According to r2SCAN, IrPd2NiGe2 [P-4m2] has an ab-plane electron-phonon resistivity at 300 K of 18.87 uOhm cm, a phonon-limited electrical resistivity ρ<sub>c</sub> at 300 K of 25.09 uOhm cm, a λ<sub>e</sub>-ph of 0.306 and an electron mean free path at 300 K of 8.565 nm. At the r2SCAN level, CoAl [P4/mmm, tetragonal] shows an electronic density of states near the Fermi level (within about 0.2 eV) of 0.387 states/eV per atom, a mean Fermi speed of 2.969 10⁵ m/s, a free-carrier plasma energy averaged over all directions of 3.830 eV, an intraband plasma frequency ω<sub>p</sub> (E ∥ ab) of 3.798 eV, an orientationally averaged ρλ figure of merit of 19.39 10⁻¹⁶ Ω m² and a resistivity–mean free path product in the basal plane of 19.72 10⁻¹⁶ Ω m². According to PET-OMAD-S (machine-learned potential), RbKCd2P2 [P-3m1] (remark: without LO-TO splitting) has a highest-frequency Γ mode without LO–TO splitting of 270 1/cm. At the r2SCAN level, Mg<sub>2</sub>Zn<sub>2</sub>S<sub>3</sub>Te [R3m, rhombohedral] (+1.5% biaxial strain in the (0001) plane) shows an energy relative to the unstrained structure of 3.579 meV atom⁻¹ and a mean in-plane normal stress in the tension-positive convention of 1.595 GPa. At the B3PW91 level, Fr<sub>2</sub>MgZnI<sub>6</sub> [P-3m1, trigonal] shows a calculated band-gap energy of 3.57 eV. At the HSE06 level, BaLa2Ni [R3m] shows an electronic density of states near the Fermi level (within about 0.2 eV) of 1.015 states/eV per atom and a mean Fermi speed of 2.058 10⁵ m/s. According to PBEsol, AgAuInBS<sub>4</sub> [I-4, tetragonal] has a hole effective mass (harmonic mean over directions) of 0.669 mₑ and a highest Γ-point phonon frequency of the simulation cell of 602.0 1/cm. According to r2SCAN, Ca<sub>2</sub>Mg<sub>2</sub>AsS<sub>2</sub>Cl [Imm2, orthorhombic] has a softest optical mode frequency at q = 0 (negative if unstable) of -90.38 1/cm, a mean electronic dielectric constant ε<sub>∞</sub> of 5.326 and a long-wavelength refractive index n<sub>∞</sub> averaged over polarisation directions of 2.308. At the r2SCAN level, Ti<sub>3</sub>Nb<sub>3</sub>Ir<sub>2</sub> [Pmm2, orthorhombic] shows a cell parameter a of 5.082 Å, a unit-cell edge length b of 5.087 Å, a cell parameter along the c axis of 5.046 Å, a crystallographic density D<sub>x</sub> of 10.27 g/cc and an average nearest-neighbour interatomic distance of 2.602 Å. According to MACE-MPA-0 (machine-learned potential), MoNi6Zn [P4/mmm] has a mean atomic volume of 11.7 Å³ per atom. According to LDA, Ga<sub>4</sub>AsPSb<sub>2</sub> [I-4, tetragonal] (+1.5% uniaxial strain along [100]) has an energy relative to the unstrained structure of 1.354 meV atom⁻¹ and an applied uniaxial stress (σ > 0 for tension) of 1.195 GPa. According to PBEsol, RbYIn2Cl6 [R3] (remark: doubtful) has a conduction-band effective mass of 2.17 mₑ. At the SG4 level, Ba<sub>2</sub>LaAsO<sub>6</sub> [C2/m, monoclinic] (remark: doubtful) shows a hole effective mass (harmonic mean over directions) of 1.679 mₑ. According to LDA, RhNi3Al4 [Im-3m] has a heat of formation of -0.76 eV/atom. According to WC, Mg<sub>3</sub>Cu<sub>2</sub>Sn [P4/mmm, tetragonal] has an electronic density of states near the Fermi level (within about 0.2 eV) of 0.321 states/eV per atom. At the MACE-MPA-0 (machine-learned potential) level, hexagonal delafossite YCuO<sub>2</sub> shows a mean atomic volume of 15.9 Å³ per atom.